{"formula": "a-HfO2 with an areal fluorine density of 6.7×10¹⁴ cm⁻²", "case": "ligand transfer F* + BCl3 → Cl* + BFCl2, which hands Cl to a top Hf atom (originally bonded to 5 F and 1 O), A = 1.19 nm² per surface cell", "xc": "rev-vdW-DF2//r2SCAN+rVV10", "remark": "not checked against measurements; one patch of a glass that a learned potential made; the surface is metastable, as it has a lower form", "adsorption energy of the unreacted molecule (negative = exothermic) [eV]": -1.06, "reaction energy from the separated reactants to the separated products [eV]": -0.29, "reaction energy with products still adsorbed, relative to the separated reactants [eV]": -0.56, "energy change on desorption of the gaseous product [eV]": 0.26}
{"formula": "Ni6 cluster on Rh(111)", "case": "no chemical reaction with the support", "xc": "DFT (PBEsol)", "remark": "the same calculation in r2SCAN+rVV10 missed its lab check; the program warned about an electronic state", "energy of the heaped or upright form less the flat-lying form [eV]": 1.13}